r²SCAN ΔSCF run on amorphous In-Ga-Zn oxide (In:Ga:Zn = 4:1:1), O atom (neighbours Zn at 1.98 Å (which has 5 O), In at 2.13 Å (4 O), In at 2.16 Å (6 O), In at 2.22 Å (6 O); 2.96 Å from the defect) at an O vacancy (charge 0; the missing O was bonded to 2 In, 1 Ga and 1 Zn; nearest metals Ga at 1.3 Å, In at 2.0 Å, In at 2.4 Å, Zn at 2.5 Å and In at 3.5 Å) (remark: not checked against measurements; a learned potential made the glass) finished: ΔBE(O 1s) relative to the O mean in the defect-free film = 0.05 eV
PBEsol + Boltzmann transport run on MgAu₂Ga (space group P6₃/mmc) (remark: the same calculation in r2SCAN missed its lab check) finished: a-axis phonon-limited resistivity at 373 K = 8.14 μΩ cm, phonon-limited electrical resistivity along c at 373 K = 24.0 μΩ cm, direction-averaged phonon-limited resistivity at 373 K = 10.4 μΩ cm
r²SCAN ΔSCF run on BN (space group F-43m), vacancy of B next to a vacancy of N, charge -2, atom: N with 3 B at 1.46 to 1.47 Å, 1.7 Å from the defect (remark: such values missed their lab check) finished: N 1s core-electron binding energy shift (ΔCEBE) relative to the pristine lattice = -3.65 eV, initial-state term of ΔE_B(N 1s) (defective minus perfect crystal) = -3.82 eV, final-state relaxation contribution to the N 1s BE shift from the perfect-lattice value = 0.17 eV
scalar-relativistic Hartree-Fock run on an isolated pair of neutral Ar and Rb atoms, lowest electronic state found, head-on collision, by centre-of-mass energy (remark: not checked against measurements) finished: r_min(E = 1000 eV) = 0.542 angstrom, r_min(E = 3000 eV) = 0.3667 angstrom
DD-PBE0 run on fluorine substituting for oxygen in amorphous indium gallium zinc oxide (In:Ga:Zn = 1:3:2), at an O site originally bonded to Ga at 1.84 Å, Zn at 1.98 Å, Ga at 2.01 Å, Zn at 2.16 Å (remark: a learned potential made the glass; not checked against measurements; one site in one model) finished: energy change on filling the oxygen vacancy from ½F₂ (charge 0 before and +1 after, Fermi level at the conduction band edge, negative if favourable) = -3.47 eV, energy change on filling the oxygen vacancy from ½F₂ (charge +2 before and +1 after, Fermi level at the conduction band edge, negative if favourable) = -4.44 eV
HSE06 + Boltzmann transport with a constant mean free path run on La2B3Br (space group P-6m2), r2SCAN structure (remark: not checked against measurements) finished: three-axis average of the transverse orbital MR at a field-mean free path product of 100 T nm = 4.0 %, three-axis average of the transverse orbital MR at a field-mean free path product of 1000 T nm = 81 %, longitudinal Lorentz-force magnetoresistance Δρ/ρ_0 (three-axis mean, B × mean free path = 100 T nm) = 1.8 %, longitudinal Lorentz-force magnetoresistance Δρ/ρ_0 (three-axis mean, B × mean free path = 1000 T nm) = 24 %
r²SCAN+rVV10 run on OH-terminated amorphous SiO₂ (4.1 OH nm⁻²), bis(ethylcyclopentadienyl)ruthenium adsorbed on a full inhibitor layer of 1,3-dimethylimidazol-2-ylidene (bound by IMe + H* → C5H9N2*; 0.7 per nm²), 1.45 nm² cell (remark: one patch of a glass that a learned potential made; the slab has a lower form) finished: shortest adsorbate–surface Ru–H distance (Ru of the adsorbate, H of the surface) = 2.48 angstrom, Ru height of the precursor above the pristine layer's top heavy atom = 1.2 angstrom, net Bader charge on the adsorbed molecule = 0.07 e
rev-vdW-DF2 run on (0001) face of bare ruthenium, ordered monolayer of the alkyne C14H26 (R-C≡CH → RCC* + ½ H2, R = dodecyl), 5.29 molecules per nm², 1 per cell (remark: this kind of calculation missed its lab check; such tilts were far too large) finished: cant angle of the chains from the surface normal = 4 deg
HSE06 on r²SCAN geometries run on amorphous multicomponent oxide with In, Ga and Zn cations in a mole ratio of 4:2:3, O atom (bonded to 3 In and 1 Zn; to 3 In without the defect; 3.03 Å from the defect) at an O vacancy holding one H (charge -1; as H on metal; the missing O was bonded to 1 In, 1 Ga and 2 Zn; nearest metals Zn at 1.6 Å, In at 2.0 Å, In at 2.2 Å, Zn at 2.3 Å and Ga at 3.0 Å) (remark: such values missed their lab check; a learned potential made the glass; it may ionize in a larger cell; metals trap two of the electrons, and in HSE06 such forms are almost never as stable as charge +1) finished: ¹⁷O quadrupole coupling constant (C_Q) = 3.87 MHz
PBEsol ΔSCF on r²SCAN+rVV10 geometries run on clean (110) surface of tungsten, surface W atom (bonded to 10 W, and to O of the adsorbate; level with the adsorbate-free surface's top heavy atom; one of 3 alike) beside intact adsorbed HCOOH, coverage 0.88 per nm² (remark: its lab check passed, but had no case like this) finished: W 4f7/2 BE (vs. E_F, one-point calibration to experiment) = 31.38 eV, ΔBE(W 4f7/2) vs. the substrate peak = -0.01 eV
r²SCAN-D4/SMD//B3LYP-D4 with no outer waters run on aqueous conversion of [Cu(C5H7O2)(OH)]⁻ (T-shaped, singlet, ligand bound by 2 carbonyl O) to [Cu(C5H7O2)(OH)]⁻ (linear, singlet, ligand bound by 1 C), ligand, in any protonation state: acetylacetonate (remark: not checked against measurements) finished: standard free energy change ΔG° at 25 °C = 5.7 kJ/mol
r²SCAN-D4//ωB97X-D3(BJ) run on gaseous Ti(OMe), name: methoxotitanium (remark: not checked against measurements; a ground state's spin is unsure) finished: vertical ionization potential = 6.20 eV, adiabatic ionization energy = 6.04 eV, EA (vertical) = 0.52 eV, adiabatic electron affinity (EA_a) = 0.56 eV
hybrid DFT (HSE06) run on hcp Hf (space group P6₃/mmc), r2SCAN structure finished: average Fermi velocity = 6.36 ×10⁵ m/s
r²SCAN ΔSCF run on pair of Mo(110) electrodes separated by amorphous Al₂O₃, O atom (bonded to 3 Al at 1.75 to 1.85 Å; 3.2 Å into the amorphous Al2O3 from the electrode's outer plane) in a stack (remark: atoms' shifts narrowly missed their lab check; one small model of the interface; the stack has a lower, rebuilt form; the shift's zero is unsure by a few tenths of an eV) finished: O 1s core-electron binding energy shift (ΔCEBE), zeroed at the mean for amorphous Al₂O₃ lying 3 to 5.5 Å from the metal = -0.23 eV
r²SCAN ΔSCF on r²SCAN+rVV10 geometries run on clean (111) surface of aluminum, Cl atom (in Cl2MoO2; bonded to Mo, and to Al of the surface) of reacted MoO2Cl2 (split into ClMo (on Al), 2 × O (on Al) and Cl (on Al)), coverage 0.91 per nm² (remark: its lab check passed, but had no case like this; other products may be lower) finished: Cl 2p3/2 BE (vs. E_F, one-point calibration to experiment) = 198.85 eV
PBE0-D3(BJ)//ωB97X-D3(BJ) run on the gas-phase dissociation RuCp(dmpd) → Ru(dmpd) + Cp, dmpd: 2,4-dimethylpentadienyl (remark: not checked against measurements) finished: bond dissociation energy D_0 = 5.25 eV